Calculated properties

[r²SCAN+U] Al2MoO6Sc [R-3m]: density = 4.61 g/cm³, energy above competing phases = 50 meV/atom